DFT results

Within r2SCAN+rVV10, a single Hf adatom at an A step (with a square microfacet) of Os(0001) is found to have a shortest distance to an Os atom at the bottom of the step of 2.64 Å, an adatom Bader charge at the step's foot of 1.47 e and an absolute Hirshfeld spin magnetic moment at the base of the step of 0.00 Bohr magnetons.